Computed values

With DFT-r2SCAN, we obtain for orthorhombic BiZr(041) surface (No. 63) a surface energy per unit area of 0.8 J/m^2. Calculations on the (100) surface of Ba(O2)2 (C2/c) with DFT-r2SCAN yield a surface energy per unit area of 0.2 J/m^2. Calculations on the (100) surface of TiV4W (F-43m) with DFT-r2SCAN yield a surface energy per unit area of 2.7 J/m^2. Calculations on the (001) surface of TiWRe (P4mm) with DFT-r2SCAN yield a surface energy per unit area of 3.2 J/m^2. With r2SCAN+rVV10, we obtain for the (010) surface of PdTe4 (Pmna) a surface energy per unit area of 0.2 J/m^2. Calculations on orthorhombic Ta2ThO7(110) surface (No. 74) with r2SCAN+rVV10 yield a surface energy per unit area of 0.9 J/m^2. Calculations on tetragonal Pt7ScCa2As3(116) surface (No. 119) with DFT-r2SCAN yield a surface energy per unit area of 1.1 J/m^2. With DFT-r2SCAN, we obtain for orthorhombic SnSe2(110) surface (No. 43) a surface energy per unit area of 0.2 J/m^2. Calculations on the (101) surface of chalcopyrite MgSnAs2 (I-42d) with DFT-r2SCAN yield a surface energy per unit area of 0.7 J/m^2. Calculations on tetragonal CdBeGe2Sb4(110) surface (No. 82) with DFT-r2SCAN (remark: perhaps lowered by a distortion) yield a surface energy per unit area of 0.6 J/m^2. With DFT-r2SCAN, we obtain for the (010) surface of MnCoB (Fmmm) a surface energy per unit area of 2.6 J/m^2. Calculations on the (10-1) surface of MnIr2 (Cm) with r2SCAN+rVV10 yield a surface energy per unit area of 2.9 J/m^2. With r2SCAN+rVV10, we obtain for stannite HgCu2GeTe4(102) surface a surface energy per unit area of 0.5 J/m^2. With DFT-r2SCAN, we obtain for the (20-21) surface of Ta3N (P6322) a surface energy per unit area of 2.7 J/m^2. With DFT-r2SCAN, we obtain for cubic Cu16Mg6Si7(111) surface (No. 225) a surface energy per unit area of 1.2 J/m^2. With r2SCAN+rVV10, we obtain for the (100) surface of Hg4Te3S (P-4m2) a surface energy per unit area of 0.3 J/m^2.